Calculated properties

According to r²SCAN+rVV10, the etch step (*O)2TiF2 + HF(g) → (*O)TiF3 + *OH (HF breaking the Ti-O back bond; once the site has reacted with 1 HF; Ti in place of the reacting Si atom; the site also has a dative bond to *OH) on α-cristobalite SiO2(101) with 4.9 single silanols per nm² (1.63 nm² cell) has a highest occupied level of the slab relative to the vacuum level before reaction of -8.30 eV, an energy of the lowest unoccupied state of the initial slab, referenced to vacuum of -3.74 eV and an outward dipole moment of the cell with the products adsorbed, relative to the unreacted surface of 0.29 e Å.

According to r²SCAN+rVV10, 12.5 cat.% La-doped monoclinic (P21/c) ZrO<sub>2</sub> with charge-compensating vacancies on 3.12% of the oxygen sites and the dopants filling consecutive cation planes perpendicular to the c axis of the polar phase (stress-free, Zr28La4O62 cell) has an effective coordination number around La of 7.1, an average length of bonds to La of 2.432 Å, an effective coordination number around Zr of 6.4, an average length of bonds to Zr of 2.135 Å, an effective coordination number around O of 3.2 and an average length of bonds to O of 2.150 Å.

According to PBEsol on HSE06 geometries, a vacancy on the aluminum sublattice in alpha-Al<sub>2</sub>O<sub>3</sub> (charge -2, spin 1/2, about C1 symmetry, nucleus: O with 4 Al at 1.86 to 2.04 Å, 2.5 Å from the atom with the most spin) has an isotropic part of the ¹⁷O hyperfine tensor of -9.67 MHz, a ¹⁷O anisotropic HFCC A<sub>aniso</sub> (A∥ = A<sub>iso</sub> + 2A_aniso) of -20.6 MHz and a local spin population from Voronoi analysis of 0.126 electrons.

At the PBE0-D3(BJ) level, the gas-phase reaction La(NHMe)3 → LaH(NHMe)2 + HN=CH2 shows an absolute value of the TS imaginary frequency of 187 cm^-1, a d(C-H) of the breaking bond in the transition state of 2.712 Å, a d(La-N) of the breaking bond in the transition state of 2.636 Å and an internuclear distance of the partially formed La-H bond in the activated complex of 2.211 Å.

At the HSE06-D3(BJ)//r²SCAN+rVV10 with a ωB97M-V cluster correction level, the etch step (*Ge)2SiCl2 + HCl(g) → (*Ge)SiCl3 + *GeH (HCl breaking the Si-Ge back bond; once the site has reacted with 1 HCl) on (100)-oriented Si<sub>0.5</sub>Ge<sub>0.5</sub> with a 2×1 surface whose dimer atoms each carry one Cl (at the Si that starts bonded to Cl at 2.05, Cl at 2.07, Ge at 2.40 and Ge at 2.41 Å, whose 2.41 Å bond breaks, 1.22 nm² cell) (remark: not checked against measurements; includes the strain of a crowded layer; one random arrangement of the alloy) shows a pre-reaction adsorption energy (negative = favorable) of -0.17 eV.

At the r²SCAN+rVV10 with HSE06 band edges level, interstitial aluminum in 3R-MoS<sub>2</sub> (R3m) (in the growth that favours it most, with chemical potentials relative to the elements of -1.21 eV for Al) (remark: a lower state may be missing; an unsure finite-size correction; not checked against measurements) shows an E<sub>f</sub>(q = +3, E<sub>F</sub> = E<sub>VBM</sub>) of 1.04 eV.

According to r²SCAN with half a core hole, an O atom (neighbours Ga at 1.88 Å (which has 4 O), Zn at 2.17 Å (4 O), In at 2.20 Å (6 O), In at 2.23 Å (5 O); 2.69 Å from the defect) at an O vacancy (charge +2; the missing O was bonded to 3 In and 1 Ga; nearest metals Ga at 2.1 Å, In at 2.5 Å, In at 2.5 Å, In at 2.7 Å and In at 3.3 Å) in a-In–Ga–Zn–O with cation ratio In:Ga:Zn = 3:1:1 (remark: such values missed their lab check; a learned potential made the glass) has a shift in the O K-edge absorption threshold with respect to the same atom without the defect of -0.40 eV and an O K-edge XANES centroid shift (same atom, with defect minus without) of -0.13 eV.

At the optB88-vdW//rev-vdW-DF2 level, the reaction 5/2 Mo(s) + CO(g) → Mo2C(s) + 1/2 MoO2(s) (remark: not checked against measurements) shows a reaction energy (electronic) of -3.01 eV, a ΔG<sub>rxn</sub> (200 °C, each gas at 1 bar) of -2.11 eV, a ΔG<sub>rxn</sub> (300 °C, each gas at 1 bar) of -1.92 eV and a ΔG<sub>rxn</sub> (400 °C, each gas at 1 bar) of -1.74 eV.

At the transition-state theory on optB88-vdW//r²SCAN+rVV10 level, RuO4 adsorbed on a full inhibitor layer of HCOOH (bound by HCOOH → CHO2* + ½ H2; 7.6 per nm²) on clean Ru(0001) (1.57 nm² cell) (remark: not checked against measurements; with estimated vibrations) shows an activation energy of non-dissociative desorption at 250 °C (Arrhenius) of 1.18 eV, a log10(k<sub>des</sub>/s⁻¹) for molecular desorption at 150 °C of 3.1, a log10(k<sub>des</sub>/s⁻¹) for molecular desorption at 250 °C of 5.8 and a log10(k<sub>des</sub>/s⁻¹) for molecular desorption at 350 °C of 7.6.

At the PBE0-D3(BJ) level, gaseous BCl2(NH2) shows a dipole moment of 2.74 D, a HOMO level of -8.61 eV, a computed energy difference between the LUMO and the HOMO of 8.22 eV, a zero-point vibrational energy of 89.5 kJ/mol, a S°(298 K) of 294 J/(mol K) and a wavenumber of the strongest IR-active mode in the harmonic approximation of 1090 cm^-1.

At the RPBE//r²SCAN+rVV10 level, the reaction O(g) → O(surface) on bare RuAl(110) following oxygen adsorption, 1.0 × 10¹⁴ cm⁻² O added (1.00 nm² cell) (remark: r2SCAN+rVV10 missed its lab check; r2SCAN+rVV10's magnetism here may be an artefact) shows a mean energy change of the reaction on going from zero to this coverage of -5.49 eV.

At the ωB97M-V/SMD//B3LYP-D4 with 12 explicit outer waters and a learned potential's vibrations level, the aqueous conversion of [Hf(NH2O)(OH)(H2O)5]²⁺ (dodecahedral, singlet, ligand bound by 1 O on N and 1 amine N) to [Hf(NH2OH)(OH)2(H2O)5]²⁺ (dodecahedral, singlet, ligand bound by 1 O on N, protonated at amine N) (balanced by liquid water; ligand, in any protonation state: hydroxylamine) (remark: not checked against measurements; unsure by about 10 kJ/mol) shows a standard Gibbs energy difference (products − reactants) at 25 °C of 16.0 kJ/mol.

According to LAK on r²SCAN geometries, a Ga atom (bonded to 5 O; 3.21 Å from the defect) at an O vacancy (charge +2; the missing O was bonded to 3 Ga; nearest metals Ga at 1.8 Å, Ga at 2.2 Å, Ga at 2.4 Å, Ga at 2.4 Å and Ga at 3.2 Å) in amorphous Ga2O3 (remark: such values missed their lab check; a learned potential made the glass; includes a lasting rearrangement of the glass) has a ⁷¹Ga C_Q of 17.2 MHz.

At the r²SCAN on PBEsol geometries level, the 1/2⟨110⟩ dislocation with an angle of 60° between its Burgers vector and line direction in Ir (Fm-3m) (Burgers vector 1/2⟨110⟩, line along ⟨110⟩, glide plane (111), dipole array with cores 24 Å apart) (remark: not checked against measurements) shows a total dislocation energy per unit length, core plus elastic of 2.098 eV/Å.

According to harmonic transition-state theory on optB88-vdW//rev-vdW-DF2, SiCl<sub>3</sub>CH<sub>3</sub>* → SiCl<sub>2</sub>CH<sub>3</sub>* + Cl* on Ni/Si-terminated NiSi(111) (remark: the same calculation in rev-vdW-DF2 missed its lab check on barriers) has a lg(k<sub>fwd</sub>/s⁻¹) at 200 °C of 5.5, a lg(k<sub>fwd</sub>/s⁻¹) at 300 °C of 6.7, a lg(k<sub>fwd</sub>/s⁻¹) at 400 °C of 7.5, a log10 of the reverse reaction rate per site in s⁻¹ at unit coverages and 300 °C of -5.0 and a log10 of the reaction probability per gas-surface collision at 300 °C of -4.9.

At the RPBE level, the bcc Mo(110)/C/bcc Mo(110) junction with 3.6 C atoms per nm² (listed from the bottom up, close-packed rows parallel) (remark: the same calculation in r2SCAN missed its lab check; an idealized interface) shows a work of separation at the weakest cut of 4.72 J/m^2.